Calculated properties

amorphous Zn63Ga37 oxide was studied in r2SCAN+rVV10 (remark: a learned potential made the glass), where its volumetric mass density equals 5.29 g cm⁻³. Within r2SCAN+rVV10, a-In2O3-Ga2O3-ZnO-Al2O3 (19.8 mol% ZnO, 12.6 mol% Ga2O3 and 7.2 mol% Al2O3, balance In2O3) (remark: a learned potential made the glass) is found to have a volumetric mass density of 6.34 g cm⁻³. Within r2SCAN+rVV10, amorphous Al2O3/Y2O3-doped SiO2 (12.5 mol% Al2O3 and 6.5 mol% Y2O3) (remark: a learned potential made the glass) is found to have a volumetric mass density of 2.71 g cm⁻³. Within r2SCAN meta-GGA, B17Co52Fe18Ge13 amorphous alloy (remark: a learned potential made the glass) is found to have a mass per unit volume of 8.097 g cm⁻³, a mean coordination of 11.85, an average bond distance of 2.454 Å and a formation energy relative to the pure elements of 0.031 eV per atom. Within r2SCAN meta-GGA, amorphous Mo60Y24Ti16 (remark: a learned potential made the glass) is found to have a volumetric mass density of 7.29 g cm⁻³. Within r2SCAN+rVV10, a-Sb22Se13Te65 (remark: a learned potential made the glass) is found to have a mass per unit volume of 5.750 g cm⁻³, a Young's modulus E of 19.587 GPa, a mean coordination of 2.477, an average bond distance of 2.833 Å and a formation energy relative to the pure elements of 0.021 eV per atom. a-SiO2-SrO (39 mol% SrO, balance SiO2) was studied in r2SCAN+rVV10 (remark: a learned potential made the glass), where its mass per unit volume equals 3.363 g cm⁻³, its Young's modulus E equals 63.954 GPa, its average cation coordination number equals 5.152, its average bond distance equals 2.139 Å and its formation energy relative to the pure elements equals -3.153 eV per atom. Within r2SCAN meta-GGA, B22Ti15Zr63 amorphous alloy (remark: a learned potential made the glass) is found to have a mass per unit volume of 6.002 g cm⁻³, a mean coordination of 11.697, an average bond distance of 2.955 Å and a formation energy relative to the pure elements of -0.115 eV per atom. Within r2SCAN+rVV10, a-Al0.58Bi0.42O1.5 (remark: a learned potential made the glass) is found to have a mass per unit volume of 6.124 g cm⁻³, a Young's modulus E of 85.700 GPa, an average cation coordination number of 4.746, an average bond distance of 2.038 Å and a formation energy relative to the pure elements of -2.419 eV per atom. Within r2SCAN+rVV10, amorphous Ta67Ti13Ge12Hf8 oxide (remark: a learned potential made the glass) is found to have a mass per unit volume of 7.008 g cm⁻³, a Young's modulus E of 96.441 GPa, an average cation coordination number of 5.578, an average bond distance of 1.953 Å and a formation energy relative to the pure elements of -2.954 eV per atom. Within r2SCAN+rVV10, amorphous Ga51In30Al11Sn8 oxide (remark: a learned potential made the glass) is found to have a mass per unit volume of 5.761 g cm⁻³, a Young's modulus E of 128.273 GPa, an average cation coordination number of 5.064, an average bond distance of 1.991 Å and a formation energy relative to the pure elements of -2.053 eV per atom. Within r2SCAN+rVV10, a-B0.65La0.23Si0.12OxNy (N/(N+O) = 0.1) (remark: a learned potential made the glass) is found to have a mass per unit volume of 3.575 g cm⁻³, a Young's modulus E of 63.591 GPa, an average cation coordination number of 4.276, an average bond distance of 1.909 Å and a formation energy relative to the pure elements of -2.734 eV per atom. B10Co65Fe25 amorphous alloy was studied in r2SCAN meta-GGA (remark: a learned potential made the glass; some cells are partly ordered), where its volumetric mass density equals 8.30 g cm⁻³. a-Ta2O5-Nb2O5-TiO2-La2O3 (23 mol% TiO2, 14.2 mol% Nb2O5 and 6.2 mol% La2O3, balance Ta2O5) was studied in r2SCAN+rVV10 (remark: a learned potential made the glass), where its mass per unit volume equals 6.565 g cm⁻³, its Young's modulus E equals 79.688 GPa, its average cation coordination number equals 5.744, its average bond distance equals 2.001 Å and its formation energy relative to the pure elements equals -3.081 eV per atom. Within r2SCAN+rVV10, a-Ta0.85La0.15O2.35 (remark: a learned potential made the glass) is found to have a volumetric mass density of 7.34 g cm⁻³. a-Sn0.77Zn0.13W0.1O1.97 was studied in r2SCAN+rVV10 (remark: a learned potential made the glass), where its volumetric mass density equals 6.45 g cm⁻³.